Compound & Symmetry & Functional & Result \\
\hline
rhombohedral Zn$_2$P$_2$S$_6$ & R$\bar{3}$ & r2SCAN+rVV10 & shortest P–S distance 2.03 Å; shortest Zn–S distance 2.55 Å \\
monoclinic Mg$_5$In$_2$Sn$_2$ & C2/m & r2SCAN & shortest Mg–Sn distance 3.02 Å; shortest Mg–In distance 3.05 Å \\
orthorhombic GdPdSi & Pmmn & r2SCAN & shortest Pd–Si distance 2.52 Å; shortest Gd–Pd distance 2.90 Å; shortest Gd–Si distance 2.98 Å \\
hexagonal Sc$_2$IrGa$_3$ & P6$_3$/mmc & r2SCAN & shortest Ga–Ga distance 2.58 Å; shortest Ir–Ga distance 2.60 Å; shortest Sc–Ga distance 2.95 Å \\
monoclinic La$_4$NiGa & C2/c & r2SCAN & shortest La–Ni distance 2.69 Å; shortest La–Ga distance 3.16 Å \\
orthorhombic Ca$_3$Zn$_9$Si$_2$ & Immm & r2SCAN & shortest Zn–Si distance 2.51 Å; shortest Zn–Zn distance 2.57 Å; shortest Ca–Zn distance 3.04 Å \\
GaO₈RbSi₃ & P1̄, No. 2 & r2SCAN & shortest Si–O distance 1.59 Å; shortest Ga–O distance 1.81 Å; shortest Rb–O distance 2.92 Å \\
W2CoPt8 & C2/m & r2SCAN & shortest Pt–Pt distance 2.71 Å; shortest W–Pt distance 2.72 Å; shortest Co–Pt distance 2.75 Å \\
orthorhombic C$_8$H$_6$N$_2$O$_4$ & C222$_1$ & r2SCAN+rVV10 & shortest H–O distance 1.02 Å; shortest C–H distance 1.08 Å; shortest C–O distance 1.24 Å; shortest C–N distance 1.35 Å \\
rhombohedral YbTcO$_3$ & R3c & r2SCAN & shortest Tc–O distance 2.04 Å; shortest Yb–O distance 2.24 Å \\
La3Fe2Cu2Si4 & Immm & r2SCAN & shortest Cu–Si distance 2.37 Å; shortest Fe–Si distance 2.43 Å; shortest La–Fe distance 3.15 Å; shortest La–Cu distance 3.16 Å \\
tetragonal LaRhPdIn$_2$ & P4/nmm & r2SCAN & shortest Pd–In distance 2.61 Å; shortest Rh–In distance 2.64 Å; shortest La–Rh distance 3.35 Å \\